Within r2SCAN+rVV10, orthorhombic Bi2 In3 O4 Sc1 (space group Amm2, #38) (remark: doubtful: the cell and its end members may not have kept one structure) is found to have an energy of mixing from Sc2BiO2 and In2BiO2 in the I4/mmm structure of 7.063 meV/atom.
tetragonal Bi1 In1 O2 Sc1 (space group I4mm, #107) was studied in r2SCAN+rVV10 (remark: doubtful: the cell and its end members may not have kept one structure), where its energy of mixing from Sc2BiO2 and In2BiO2 in the I4/mmm structure equals 6.163 meV/atom.